Task: estimate the GGA-PBEsol result for Sb_Si substitutional defect at the coincidence-site interface of tetragonal-phase MoSi₂(110) and N-terminated TiN(111) (area per solute 0.71 nm², supercell with 4:9 surface cells, rotation angle 0.1°, in-plane strains in TiN of 0.9% and 0.6%) (remark: not checked against measurements; an idealized interface, with no sites tried inside the TiN).
Answer: segregation energy from a substitutional site in bulk MoSi2 (negative if bound) (most stable site) -1.72 eV

Task: estimate the RPBE result for Co on the Si site at the tetragonal MoSi₂(110)‖β-Si₃N₄(0001) coincidence interface (area per solute 0.53 nm², supercell with 3:1 surface cells, rotation angle 29.9°, in-plane strains in Si₃N₄ of 3.1% and 2.8%) (remark: not checked against measurements; an idealized interface, with no sites tried inside the Si3N4).
Answer: segregation energy from a substitutional site in bulk MoSi2 (negative if bound) (most stable site) -1.17 eV

Q: What does r2SCAN+rVV10 give for P substituting for Si at the coincidence interface of tetragonal MoSi2(110) with two sheets of graphene (substituting on the most compressed Si site, one solute atom per 0.71 nm², matched at 4:13 surface cells, rotated by 13.9°, graphene strained by 2.1% and 1.8%) (remark: not checked against measurements; an idealized interface, with no sites tried inside the graphene)?
A: The segregation energy from a substitutional site in bulk MoSi2 (negative if bound) is -0.20 eV.

Q: What does RPBE give for P-for-Si substitution at the CSL interface of tetragonal MoSi₂(110) and WC-type TaN(0001) (Ta-terminated) (area per solute 0.71 nm², supercell with 4:9 surface cells, rotation angle 0.1°, in-plane strains in TaN of 2.8% and 2.5%) (remark: not checked against measurements; an idealized interface, with no sites tried inside the TaN)?
A: The segregation energy from a substitutional site in bulk MoSi2 (negative if bound) (most stable site) is -0.41 eV.